Calculated properties

a t-HfO2 (100) slab in vacuum (P42/nmc, 8 cation layers) (indexed on a 3.6 × 3.6 × 5.2 Å cell, with 3 HF taken up on each face per 37 Å² cell) was studied in one-shot HSE06 on r2SCAN+rVV10 orbitals and geometries (remark: not checked against measurements; it may have no barrier to the lower form; rough, as the bare film leaves this phase; only metastable), where its ΔE per adsorbed HF with respect to the clean film (negative when adsorption is favored) equals -1.463 eV.